When minrecordite CaZnC₂O₆ is calculated with PBE+D3, the calculated bandgap energy is 4.1 eV.
When MgGeN₂ (R3m, rhombohedral) (+0.75% (0001) biaxial strain) is calculated with PBEsol, the incompressibility is 132 GPa.